Task: estimate the r2SCAN+rVV10 result for a gain peak (mostly the O-H stretch of OH bonded to Si) in the infrared difference spectrum (after less before, reacting groups only, field normal to the surface, 20 cm-1 line width) of the step O-HfCl3* + H → O-HfCl2* + HCl (earlier: HfCl4 binds at O-H and loses Cl as HCl) on OH-terminated α-cristobalite SiO2(101) with 4.9 single Si-OH groups per nm² (1.6 nm² cell) (remark: such values missed their lab check in r2SCAN+rVV10; the product may have lower forms).
Answer: wave number (harmonic) 3821 cm-1